DFT results

* Cs₂LiCuH₄ (cesium lithium copper hydride) (space group Fddd, orthorhombic): DFT (r2SCAN) conduction-band effective mass 0.44 m_e
* SnTe₂ (tin telluride) (space group P2₁/m, monoclinic): r²SCAN+rVV10 elastic stiffness C11 30.4 GPa, elastic stiffness C12 29.7 GPa, elastic stiffness C13 12.4 GPa, elastic stiffness C22 94.3 GPa, elastic stiffness C23 22.3 GPa, elastic stiffness C33 30.0 GPa